Computed values

Task: estimate the HSE06@PBE result for a 2D slab of Bi₂S₃ (biaxial strain ε_∥ = +2.4%).
Answer: CBM depth below vacuum 5.38 eV

Q: What does LDA give for InP (uniaxial ε_[110] = +1.5%, ε_⊥ = 0)?
A: The calculated minimum direct band gap is 0.484 eV.
When unstrained InP (F-43m) is measured, the band gap is 1.35 eV (300 K).

Q: What does PBE give for HfZrSi₃ in Cc ((001) biaxial strain, ε = -2.4%)?
A: The volume per atom is 16.3 Å3/atom.

Q: What does PBE give for a 2D slab of Sn₂GeSe₆ (biaxial strain ε_∥ = +1.5%)?
A: The ionization potential is 6.27 eV.

Q: What does LDA give for YIn₇N₈ in P4/mmm (remark: doubtful)?
A: The density of electronic states g(E) within roughly 0.4 eV on either side of the Fermi level is 0.033 states/eV per atom.

Q: What does PBE give for Ga₃Al₄As₇ in R3m (R3m ordering, 29% unlike pairs)?
A: The frequency of the lowest Γ-point optical mode (negative values denote imaginary frequencies) is 35.52 cm-1.

Task: estimate the PET-OMat-S (machine-learned potential) result for Fe₃CoB₂ in Fmm2.
Answer: enthalpy of formation -0.30 eV atom⁻¹

Q: What does MACE-MPA-0 (machine-learned potential) give for K₂TaSbO₆ in Fm3̄m?
A: The bulk modulus K is 151 GPa.

Task: estimate the PET-OMAD-S (machine-learned potential) result for Ti₂HgN₂ in P4mm.
Answer: frequency of the lowest Γ-point optical mode (negative values denote imaginary frequencies) -30.12 cm-1

Q: What does PET-OMat-S (machine-learned potential) give for Ga3Al in I4/mmm (at 8 GPa)?
A: The frequency of the lowest Γ-point optical mode (negative values denote imaginary frequencies) is 95.24 cm-1.

Q: What does MACE-MPA-0 (machine-learned potential) give for PbTaO₃ in Pm3̄m?
A: The Voigt–Reuss–Hill shear modulus is 60.93 GPa, the Hill Young's modulus E_H is 164.3 GPa, the elastic constant C11 is 295.5 GPa, the elastic constant C12 is 123.2 GPa, the elastic constant C44 is 48.20 GPa and the isotropic Poisson ratio (VRH) is 0.348.

Task: estimate the PBEsol result for TlAlZr₂O₆ in Amm2 (at the lattice parameters of TlGaZr₂O₆).
Answer: average nearest-neighbour interatomic distance 2.002 Å and average distance from the Al site to its 5 nearest neighbors 1.926 Å